Simulation summary

crystal; system; theory; remark; Hf 4f7/2 binding energy shift relative to the substrate peak [eV]; initial-state contribution to the Hf 4f7/2 core-level shift relative to the substrate peak [eV]; core-hole screening contribution to the Hf 4f7/2 BE shift relative to the substrate signal [eV]
am-HfO2 with a surface F concentration of 6.7 at./nm²; "surface Hf atom (bonded to 3 O and 3 F, and to O of the adsorbate; 2.7 Å below the adsorbate-free surface's top heavy atom) beside intact adsorbed EtOH, adsorbed at an areal density of 0.84/nm²"; r2SCAN ΔSCF on r2SCAN+rVV10 geometries; "its lab check passed, but had no case like this; one small patch, and a learned potential made the glass; the surface is metastable, as it has a lower form; a bond of the surface opens; less sure for a transition metal in a compound"; 0.68; 0.46; 0.22